DFT results

Ti2SnC MAX phase (P63/mmc), r2SCAN structure
functional: r2SCAN with spin–orbit coupling + Boltzmann transport with a constant relaxation time
remark: the same calculation in r2SCAN missed its lab check on Hall coefficients for a constant mean free path; so anisotropic that a polycrystal's value can lie far from the mean
ordinary R$_{H}$ at 295 K (H ∥ a, low-field limit, negative if electron-like): -3.78 ×10⁻¹⁰ m³/C
low-field ordinary Hall coeff. (295 K, B ∥ c, n-type negative): -1.26 ×10⁻¹⁰ m³/C
direction-averaged initial slope dρ_H/dB of the ordinary Hall resistivity at 295 K (negative if electron-like): -2.94 ×10⁻¹⁰ m³/C

bare C54-TiSi2(001), surface Ti atom (bonded to 8 Si, and to Cl of the adsorbate; level with the adsorbate-free surface's top heavy atom; one of 2 alike) beside reacted TaCl5 (split into Cl4Ta (on Si and Ti) and Cl (on Ti)), coverage 0.64 per nm²
functional: RPBE ΔSCF on r2SCAN+rVV10 geometries
remark: its lab check passed, but had no case like this; the thin slab distorts; the surface is metastable, as it has a lower form; other products may be lower
Ti 2p3/2 binding energy shift relative to the substrate peak: 0.55 eV

bare monoclinic HfO2(-111), C atom (bonded to 3 H and N; one of 4 alike) of intact adsorbed Hf(NEtMe)4, coverage 0.76 per nm²
functional: PBEsol ΔSCF on r2SCAN+rVV10 geometries
remark: not checked against measurements
C 1s CLS (reference: C bound to 3 H and 1 N in gas-phase TEMAHf): -0.68 eV

HfN (Fm-3m), Ag migration by the vacancy mechanism, on N's site, paired with a vacancy of N
functional: r2SCAN
remark: this method missed its lab check
diffusion activation energy at constant vacancy concentration: 3.09 eV

gaseous PdH, name: palladium monohydride
functional: ωB97M-V//ωB97X-D3(BJ)
ΔE$_{relax}$ (cation, neutral geometry → cation geometry): -0.07 eV
E(anion, optimized) − E(anion, neutral geometry): 0.00 eV

NiAl (Pm-3m), under a constant hydrostatic pressure of 8 GPa, in shear on (110) along [001], other stresses relaxed, stress and strain counted from the hydrostatic state
functional: r2SCAN
remark: not checked against measurements; in r2SCAN an instability sets in before the peak
theoretical strength in shear τ$_{th}$ (first local maximum of the Cauchy stress): 21.6 GPa
γ$_{eng}$ at τ$_{peak}$: 24.5 %

β-Si$_{3}$N$_{4}$(0001) with NH$_{2}$ and NH coverages of 6.0 and 6.0 nm⁻², recoil ejection of NH2 from the surface, kick along the outward normal to the group NH2 as a whole, which has 1 N-Si bond to the surface and whose N lies 0.86 Å below the highest atom, 1.50 nm² cell at 0 K
functional: PBEsol on r2SCAN geometries
remark: not checked against measurements
neutral NH$_{2}$ removal energy at frozen geometry: 5.15 eV

amorphous SiO$_{2}$ with 4.1 OH/nm², tetrakis(dimethylamido)hafnium adsorbed on a full inhibitor layer of methanesulfonic acid (bound by MeSO3H + OH* → CH3SO3* + H2O; 3.4 per nm²), 1.45 nm² cell
functional: r2SCAN+rVV10
remark: one patch of a glass that a learned potential made; the adsorbed precursor has a lower state, perhaps behind a barrier; the slab has a lower form
nearest-neighbor distance from the molecule's Hf to inhibitor O: 2.51 angstrom
z(Hf, precursor) − z(top heavy atom, undisturbed layer): 1.5 angstrom
net Bader charge on the adsorbed molecule: 0.05 e

bare Cu(111) surface, trimethylaluminium adsorbed on a full inhibitor layer of acetic acid (bound by AcOH → C2H3O2* + ½ H2; 6.7 per nm²), 1.48 nm² cell
functional: transition-state theory on optB88-vdW//r2SCAN+rVV10
remark: not checked against measurements; with estimated vibrations
log10 k$_{des}$ (k$_{des}$ in s⁻¹) for desorption of the intact molecule at 150 °C: 11.5
log10 k$_{des}$ (k$_{des}$ in s⁻¹) for desorption of the intact molecule at 250 °C: 12.4
log10 k$_{des}$ (k$_{des}$ in s⁻¹) for desorption of the intact molecule at 350 °C: 12.9

coherent epitaxial V layer on the clean TiN(111) surface with Ti as the outermost substrate layer
functional: PBEsol
remark: the same calculation in r2SCAN+rVV10 missed its lab check on wetting; the slab's magnetism may be an artefact; a layer relaxed to another structure in this method
ΔE per atom for adding monolayer 2 from unstrained bulk metal: -0.15 eV
ΔE per atom for adding monolayer 3 from unstrained bulk metal: 0.47 eV

diamond cubic Si, Al at a substitutional site neighboring S at a substitutional site, charge 0, spin 1/2, about Cs symmetry, nucleus: Si with 3 Si at 2.32 Å, with the most spin
functional: HSE06
remark: the isotropic part lacks core polarization
isotropic hyperfine constant a(²⁹Si): -147 MHz
²⁹Si anisotropic hyperfine parameter b (with A∥ = a + 2b): -41.5 MHz

gas-phase dissociative electron attachment e⁻ + Mo(MeCp)(CO)(NO) → Mo(MeCp)(NO)⁻ + CO
functional: B2GP-PLYP-D3(BJ)//ωB97X-D3(BJ)
remark: not checked against measurements; the double hybrid and the other functionals disagree; spin-contaminated
thermochemical onset at 0 K: 1.82 eV

AlMe2(OiPr) adsorbed on bare Ge(100), with buckled dimers (p(2×2)), coverage 0.78 per nm², intact
functional: r2SCAN+rVV10
E$_{def}$(surface): 0.24 eV
adsorbate distortion energy: 0.95 eV
interaction energy between the deformed adsorbate and the deformed surface: -3.24 eV
E$_{ads}$,nl (nonlocal dispersion part of the adsorption energy): -0.46 eV

Mo$_{3}$Al$_{8}$ (C2/m, no. 12), r2SCAN structure, axes b < a < c
functional: PBEsol
remark: its Fermi surface is small, so slight doping could change this greatly; it has a gap, or nearly one, in some functional, so may be no metal
ρλ (constant λ, from direction-averaged σ): 417 ×10⁻¹⁶ Ω m²

gas-phase reaction SeH(NH2) → SeH + NH2
functional: ωB97M-V//PBE0-D3(BJ)
remark: not checked against measurements
BDE at 298 K: 233.3 kJ mol⁻¹
reaction Gibbs free energy at 298 K and 1 bar: 192 kJ mol⁻¹
reaction Gibbs free energy at 500 K and 1 bar: 163 kJ mol⁻¹
reaction Gibbs free energy at 700 K and 1 bar: 134 kJ mol⁻¹

an extra Rh atom in amorphous HfSiO4, charge 0, mean over cells
functional: DD-PBE0 on r2SCAN geometries
remark: not checked against measurements; a learned potential made the glass; a lower path may be missing
E$_{m}$ for migration 10 Å away from the lowest-energy site: 1.33 eV

TiO$_{2}$ in the rutile structure with Ti partially replaced by Al and Sb (1 and 1, respectively, in 16 formula units), lowest arrangement found, stress-free, space group Fmm2, the ideal rutile cell's axes a ≤ b
functional: PBEsol
remark: the same calculation in r2SCAN+rVV10 missed its lab check; the cell is polar, so this may be a frozen ferroelectric's response; undoped rutile TiO2 comes out much too soft
soft-mode frequency ω$_{s}$ in the a direction: 47 cm^-1
polar soft-mode frequency ω$_{SM}$ along b: 47 cm^-1
soft-mode frequency along the c axis: 52 cm^-1
relative contribution of the soft mode to the lattice dielectric constant along a: 0.39
Δε$_{soft}$/ε$_{ion}$ along b: 0.39
relative weight of the soft mode in the phonon part of the permittivity (E ∥ c): 0.60

splitting of chemisorbed CHNH into adsorbed CNH and a hydrogen adatom on Si-terminated Mo$_{5}$Si$_{3}$(110)
functional: rev-vdW-DF2
remark: the barrier may be too low, as DFT didn't follow the whole path; a much lower path may exist
C-H bond length in the transition state (breaking bond): 1.84 angstrom
modulus of the imaginary harmonic frequency of the transition structure on a rigid slab: 110 cm^-1
q$_{ads}$(TS), net Bader charge: -0.52 e
ZPE correction to the forward barrier: -0.20 eV

surface reaction IrF(ads) + H(ads) → Ir(ads) + HF(ads) on Ir(111)
functional: optB88-vdW//rev-vdW-DF2
remark: the same calculation in rev-vdW-DF2 missed its lab check; the saddle is only one stage's, and another may be higher; DFT didn't follow the whole path
E$_{a}$ relative to separately adsorbed reactants: 1.50 eV

ceria (CeO$_{2}$) (Fm$\bar{3}$m, no. 225), Mo in an interstitial position
functional: DD-RSH-CAM
remark: a lower state may be missing; a charge may not be stable; this method missed its lab check on levels
0–0 transition energy for electron capture starting from charge state +3: 2.75 eV
Franck–Condon shift for electron capture at charge +3: 0.52 eV
average phonon energy for electron capture in charge state +3: 54 meV
HR factor S, lower limit (e⁻ capture, charge state +3): 9.5
classical electron capture barrier for charge state +3: 2.40 eV
luminescence band maximum for radiative capture of an electron by the defect with charge +3: 2.23 eV

Si nitride Si-N scission by HCl (Si(NH$_{2}$)$_{2}$(OH)-NHSiH$_{3}$ cluster, aqueous phase), 3 further explicit waters, etchant at 1 mol/L, its parts already together, associative path
functional: PBE0-D3(BJ)/SMD//B3LYP-D4
remark: this method missed its lab check
Gibbs energy change ΔG for forming the prereaction complex from the separated reactants at 25 °C: -37.3 kJ mol⁻¹
free energy of activation from the separated reactants to the first transition state at 25 °C (Si–O bond formation with 3 hydrogen transfers): 18.5 kJ mol⁻¹
ΔG(INT1, adduct) at 25 °C relative to separated reactants: -82.5 kJ mol⁻¹
Gibbs free energy change from the isolated reactants to the second transition state (involving 3 H transfers) at 25 °C: -2.0 kJ mol⁻¹
ΔG(IM2) relative to isolated reactants (adduct, T = 25 °C): -50.1 kJ mol⁻¹
ΔG(TS3, Si–Cl formation) vs. separated reactants at 25 °C: 24.9 kJ mol⁻¹

TiAl$_{3}$ (I4/mmm, no. 139), substitutional Cu on the Ti site, D022 structure
functional: RPBE
remark: not checked against measurements
formation energy relative to the most stable Cu site in the extreme Al-rich limit, where a native defect has zero formation energy: 0.00 eV
formation energy relative to the most stable Cu site in the extreme Ti-rich limit, where a native defect has zero formation energy: 1.43 eV
formation energy relative to the most stable Cu site, at the midpoint of the chemical potential range: 0.23 eV

non-crystalline In–Ga–Zn oxide with [In]:[Ga]:[Zn] = 1:3:2, Zn atom (neighbours O at 1.92, 1.92, 1.96 and 2.00 Å; nearest metal Zn at 2.80 Å; 2.57 Å from the defect) at an O vacancy (charge +1; the missing O was bonded to 2 In, 1 Ga and 1 Zn; nearest metals In at 1.7 Å, Ga at 1.8 Å, Zn at 2.6 Å, In at 2.6 Å and Ga at 3.7 Å)
functional: HSE06 on r2SCAN geometries
remark: a learned potential made the glass; this form is never the stable one in HSE06
s-channel spin population in the atom's projector augmented-wave sphere: -0.002 electrons
p-orbital spin population in the atom's PAW sphere: -0.002 electrons
n$_{d}$↑ − n$_{d}$↓ in the atom's PAW sphere: 0.004 electrons

non-crystalline In–Ga–Zn oxide with [In]:[Ga]:[Zn] = 3:1:1, O atom (bonded to 2 In and 1 Zn at 1.95 to 2.12 Å), defect-free, quenched sample 4
functional: r2SCAN
remark: such values missed their lab check; a learned potential made the glass
¹⁷O quadrupole coupling constant (C_Q): 5.05 MHz
quadrupolar asymmetry: 0.60

amorphous hydrogenated carbon (a-C:H) containing 36 at.% hydrogen (C$_{96}$H$_{54}$ model), one Xe atom, at one cell's lowest site, centred 2.79 Å from the nearest atom of the undisturbed glass, closest contact Xe to H 2.85 Å
functional: r2SCAN on r2SCAN+rVV10 geometries
remark: not checked against measurements; the glass is a bond-switching model
E$_{sol}$ (vs. free gas, < 0 if bound): 0.06 eV

reaction Ti(CH3CH(CH2)CH3)Br3* + H* → TiBr3* + CH3CH(CH3)CH3* on Al-terminated γ-TiAl(110)
functional: rev-vdW-DF2
remark: a much lower path may exist
Ti-C bond length in the transition state (breaking bond): 2.31 angstrom
C–H distance in the transition state, forming bond: 1.64 angstrom
modulus of the imaginary harmonic frequency of the transition structure on a rigid slab: 659 cm^-1
q$_{ads}$(TS), net Bader charge: -1.58 e
ZPE correction to the forward barrier: -0.03 eV

an extra Zn atom in amorphous Si4O5N2, charge 0, mean over cells' lowest sites
functional: DD-PBE0 on r2SCAN geometries
remark: not checked against measurements; a learned potential made the glass
dissolution energy with respect to a free Zn atom: -0.75 eV

amorphous InGaZnO4, O atom (bonded to 2 In and 1 Ga; 3.60 Å from the defect) at interstitial H (charge -1; as a hydroxyl; nearest metals Ga at 2.4 Å, Ga at 2.5 Å, Ga at 2.7 Å, In at 2.8 Å and Ga at 2.9 Å)
functional: r2SCAN
remark: such values missed their lab check; a learned potential made the glass; it may ionize in a larger cell; metals trap two of the electrons, and in HSE06 such forms are almost never as stable as charge +1; the sign means little, as η is near 1
¹⁷O quadrupole coupling constant (C_Q): 4.39 MHz
quadrupolar asymmetry: 0.98

N(CH$_{3}$)$_{2}$ loss from Si(CH$_{3}$)$_{3}$(N(CH$_{3}$)$_{2}$)* to give Si(CH$_{3}$)$_{3}$* + N(CH$_{3}$)$_{2}$* on molybdenum (110)
functional: r2SCAN+rVV10//rev-vdW-DF2
remark: the same calculation in rev-vdW-DF2 missed its lab check; a lower path, on which other bonds change too, may exist; only an estimate, as no saddle converged
activation barrier relative to the adsorbed reactant: 0.95 eV
E$_{TS}$ relative to the gas-phase reactant: -0.37 eV

gaseous ZrCl2(OCH2CF3), name: dichloro(2,2,2-trifluoroethoxo)zirconium
functional: ωB97M-V//ωB97X-D3(BJ)
remark: not checked against measurements
EA_adiab: 1.21 eV

ordered Hf$_{0.5}$Zr$_{0.5}$O$_{2}$ (P$\bar{1}$, no. 2), substitutional Ti on the Hf site, an ordered alloy
functional: HSE06
remark: less sure for a partly filled d or f shell; the host's gap may be too narrow; this method missed its lab check
acceptor ionization energy (0/-): 3.74 eV
(0/-) thermodynamic transition level below the conduction band edge: 1.71 eV

clean TiN(100) surface, MoO2Br2 adsorbed, 1.16 nm² cell
functional: optB88-vdW//r2SCAN+rVV10
remark: not checked against measurements
adsorption energy for molecular (undissociated) adsorption, negative if favorable: -4.35 eV